Computed values

We ran r2SCAN meta-GGA on InCuHf (P-62m, #189) (+1.5% biaxial strain in the (0001) plane) and found that its lattice constant a is 6.907 Å, its lattice constant c is 3.959 Å, its density is 10.87 g/cm³, its mean distance to the nearest neighbour is 2.700 Å, its shortest distance from Hf to its first shell of neighbours is 2.869 Å and its longest distance from Hf to its first shell of neighbours is 3.596 Å.